formula & space group & method & result & lab value \\
\hline
ClGaSe & Pnnm, no. 58 & HSE06+D3 & formation energy -1.00 eV/atom & - \\
Al$_{4}$CoPt$_{2}$ & R$\bar{3}$m, no. 166 & r2SCAN meta-GGA & calculated E$_{g}$ 0.00 eV & - \\
Ba$_{7}$Pd$_{5}$ & C2/m, no. 12 & linear response in PBEsol & λ 0.28 & - \\
O$_{4}$V$_{2}$Zn & I4$_{1}$/a, no. 88 & r²SCAN+U & formation energy -2.34 eV/atom & - \\
Ag$_{5}$Mg$_{3}$ & Cmmm, no. 65 & r²SCAN, with independent particles & 365 nm k value of the film 2.52; film refractive index at 365 nm 0.68 & - \\
NbNiP$_{2}$ & Pnma, no. 62 & r2SCAN meta-GGA & volumetric mass density 6.46 g/cm³; formation energy ΔE$_{cp}$ relative to the most competing phases 11 meV/atom; atomisation energy per atom 5.26 eV/atom; DOS at E$_{F}$ 0.32 per eV per atom & density = 6.25 g/cm³ (orthorhombic, directly measured density) \\
Be$_{2}$La$_{2}$O$_{5}$ & C2/c, no. 15 & HSE06 hybrid DFT & calculated min. direct gap 5.70 eV & - \\
tetragonal La$_{4}$Ni$_{3}$O$_{10}$ & - & r²SCAN+DMFT at 600 K & resistivity change with the assumed scattering rate scaled by 0.1 19 %; κ$_{el}$ (DMFT, PM phase, T = 600 K) 2.7 W/m-K; S²σ (paramagnetic, DMFT, T = 600 K) 0.7 μW/(cm K²) & - \\